Simulation summary

formula; case; functional; remark; energy change from the stoichiometric interface (relative to O2 and N2 at 0 K, uncorrected) [eV per O replaced]
orthorhombic (Pca2_1) ZrO2(001) ferroelectric capacitor with Ti-terminated TiN(111) electrodes at zero bias; 8 cation planes thick, rock-salt TiN strained to fit the film, abrupt single-domain model, polarization counted from cubic fluorite, with 1/2 O removed and 1/2 N added for each outermost cation at its top interface, polarized away from the top interface; r2SCAN+rVV10; "not checked against measurements; includes any change in the interface's reconstruction"; 2.02